First-principles data

hexagonal calcium chloride hydroxide (Ca(OH)Cl) (P63mc, No. 186), point defect Mn_{Ca} / r2SCAN with HSE06 band edges / unpaired electron count at charge +2: 3 / unpaired electron count at charge +1: 4 / unpaired electron count at charge 0: 5 / unpaired electron count at charge -3: 4
NaPr(SeO4)2 (P-1), Na vacancy / r2SCAN with HSE06 band edges (remark: further charges may be stable) / unpaired electron count at charge 0: 1 / unpaired electron count at charge -1: 0.00
orthorhombic intermetallic GdNiAl2(010) (Cmcm, No. 63), Gd-terminated, with 2 Al beneath / DFT (r2SCAN) / m_loc of the uppermost Gd sites: 7.21 Bohr magnetons
rutile manganese difluoride(110), F-terminated, with Mn2F2 beneath, from the bulk band edges / hybrid DFT (HSE06) / IP: 7.69 eV
tetragonal thallium copper sulfide TlCu6S4(103) (I4/mmm, No. 139), S-terminated, with Cu beneath / DFT (r2SCAN) / directionally averaged tensile surface stress: 0.3 N/m
cubic AlBa2O6Sb(100) (Fm-3m, No. 225), terminated by half a layer of Ba2O2, with AlSbO4 beneath, from the bulk band edges / hybrid DFT (HSE06) / E_vac − E_CBM: 1.98 eV
monoclinic Cd2Se3TeZn2 (C2, No. 5), interchange of one Cd atom and one Zn atom, charge: 0 / r2SCAN+rVV10 / formation energy of a pair of neighbouring anti-site defects: 0.10 eV
indium(III) phosphide (InP), interstitial Pt diffusion, +1 charge state, unpaired electrons: 1 / DFT (r2SCAN) / E_mig for 3D diffusion: 0.98 eV
4H-carborundum (P63mc, No. 186), Cl_{C}-Ti_{Si} pair / hybrid DFT (HSE06) / binding energy (isolated defects minus complex) for p-type limit, EF = Ev: 1.16 eV / binding energy (isolated defects minus complex) for EF = Ev + Eg/2: 1.16 eV / binding energy (isolated defects minus complex) for n-type limit, EF = Ec: 0.92 eV / binding energy (isolated defects minus complex) for neutral pair from neutral constituents: 1.21 eV
triclinic silver zinc indium sulfide AgZn3InS5 (P1, No. 1), point defect Mn_{Zn}, at (0.5, 0.94, 0.79), Wyckoff 1a / r2SCAN with HSE06 band edges / unpaired electron count at charge +1: 4 / unpaired electron count at charge 0: 5
NiAs-type MgTe (P63/mmc), interstitial Mg, in the growth that favours it most / r2SCAN+rVV10 with HSE06 band edges (remark: further charges may be stable) / formation energy in the +2 charge state with the Fermi level at the valence band maximum: -1.00 eV / formation energy in the +1 charge state with the Fermi level at the valence band maximum: 0.46 eV / formation energy in the 0 charge state with the Fermi level at the valence band maximum: 1.95 eV
CsMgH3 (R-3m) / r2SCAN with HSE06 band edges / p-type Fermi-level pinning energy relative to the valence band maximum: 1.95 eV / n-type Fermi-level limit below the conduction band edge: -0.10 eV